{"compound": "LiLaRhSb", "space_group": "F-43m", "method": "HSE06", "computed smallest direct gap [eV]": 1.237}
{"compound": "Ni₂Ga₂Sn", "space_group": "P-3m1", "method": "PET-OMat-S (machine-learned potential)", "shear modulus (Hill average) [GPa]": 42.21, "Young's modulus (Hill average) [GPa]": 111.8, "elastic constant C11 [GPa]": 155.6, "elastic constant C12 [GPa]": 83.04, "elastic constant C13 [GPa]": 64.37, "elastic constant C33 [GPa]": 226.5}
{"compound": "ZrAu", "space_group": "P4/nmm", "method": "PET-OMAD-S (machine-learned potential)", "elastic constant C44 [GPa]": 75.86, "Poisson's ratio (Hill average)": 0.311, "longitudinal speed of sound in a polycrystal [km/s]": 4.088, "transverse speed of sound in a polycrystal [km/s]": 2.141, "elastic Debye temperature [K]": 265.7}
{"compound": "Co₂NiSi₃P₆", "space_group": "C2", "method": "LAK", "remark": "doubtful: it includes the strain energy of another functional's geometry", "energy of mixing from NiSiP2 and CoSiP2 in the P-4m2 structure [meV/atom]": 3.276}